Calculated properties

We ran ωB97X-D3(BJ) on the gas-phase oxidative addition Ir(acac)(cod) + NH3 → IrH(acac)(NH2)(cod) (acac: acetylacetonate, cod: 1,5-cyclooctadiene) (remark: a species has a lower, rearranged form) and found that its N–H distance in the product (broken bond) is 2.47 Å, its MBO(N···H) for the cleaved bond in the product is 0.00, its length of the newly formed Ir–N bond in the product is 2.02 Å, its Ir-N Mayer BO (bond formed, product) is 0.94, its length of the newly formed Ir–H bond in the product is 1.56 Å and its Ir-H Mayer BO (bond formed, product) is 0.88.
When the initial complex formed between IrH(CO)3 and NH3 in the gas phase before the oxidative-addition step that yields IrH2(NH2)(CO)3 (spin-zero state) is calculated with ωB97X-D3(BJ), the N–H separation for the bond that undergoes scission in the reaction is 1.01 Å, the Mayer bond index of the N-H bond that the reaction cleaves is 0.98, the distance between the Ir and N atoms that become bonded in the reaction is 2.32 Å, the iridium-nitrogen bond order from Mayer analysis for the bond that the reaction forms is 0.25, the distance between the Ir and H atoms that become bonded in the reaction is 2.82 Å and the iridium-hydrogen bond order from Mayer analysis for the bond that the reaction forms is 0.00.
When gaseous NHBr2 (name: dibromoamine) is calculated with ωB97X-D3(BJ), the R_N–H is 1.018 Å, the N–Br distance (center to ligand) is 1.881 Å, the Br–N–Br angle is 111 degrees and the bromine–nitrogen–hydrogen angle is 103 degrees.
We ran ωB97X-D3(BJ) on the initial complex formed between RhCl(PF3) and NH3 in the gas phase before the oxidative-addition step that yields RhH(NH2)Cl(PF3) (S = 1) and found that its N–H separation for the bond that undergoes scission in the reaction is 1.02 Å, its Mayer bond index of the N-H bond that the reaction cleaves is 0.97, its distance between the Rh and N atoms that become bonded in the reaction is 2.29 Å, its rhodium-nitrogen bond order from Mayer analysis for the bond that the reaction forms is 0.32, its distance between the Rh and H atoms that become bonded in the reaction is 2.66 Å and its rhodium-hydrogen bond order from Mayer analysis for the bond that the reaction forms is 0.00.
We ran ωB97X-D3(BJ) on the oxidative addition reaction RhCl3 + NH3 → RhH(NH2)Cl3 in the gas phase and found that its internuclear distance of the reacting N–H bond in the second reactant is 1.01 Å, its BO_Mayer(N–H) of the reacting bond in reactant 2 is 1.00 and its Hirshfeld charge on N in the second reactant is -0.33 e.
When the oxidative addition (OA) saddle point of the gas-phase reaction NiCl2 + NH3 → NiH(NH2)Cl2 (singlet pathway) is calculated with ωB97X-V, the breaking N–H bond length is 1.95 Å, the breaking-bond N-H MBO is 0.20, the r(Ni–N) for the bond being formed is 1.78 Å, the Mayer bond order of the incipient Ni···N bond is 1.04, the r(Ni–H) for the bond being formed is 1.40 Å and the Mayer bond order of the incipient Ni···H bond is 0.72.
We ran ωB97X-D3(BJ) on the initial complex formed between RhH(CO)3 and NH3 in the gas phase before the oxidative-addition step that yields RhH2(NH2)(CO)3 (spin-zero state) and found that its N–H separation for the bond that undergoes scission in the reaction is 1.01 Å, its Mayer bond index of the N-H bond that the reaction cleaves is 0.98, its distance between the Rh and N atoms that become bonded in the reaction is 2.25 Å, its rhodium-nitrogen bond order from Mayer analysis for the bond that the reaction forms is 0.32, its distance between the Rh and H atoms that become bonded in the reaction is 2.78 Å and its rhodium-hydrogen bond order from Mayer analysis for the bond that the reaction forms is 0.00.
When the reactant complex of the gas-phase oxidative addition RhCp + NH3 → RhH(NH2)Cp (S = 1) is calculated with ωB97X-D3(BJ), the N–H separation for the bond that undergoes scission in the reaction is 1.01 Å, the Mayer bond index of the N-H bond that the reaction cleaves is 0.98, the distance between the Rh and N atoms that become bonded in the reaction is 2.20 Å, the rhodium-nitrogen bond order from Mayer analysis for the bond that the reaction forms is 0.34, the distance between the Rh and H atoms that become bonded in the reaction is 2.70 Å and the rhodium-hydrogen bond order from Mayer analysis for the bond that the reaction forms is 0.00.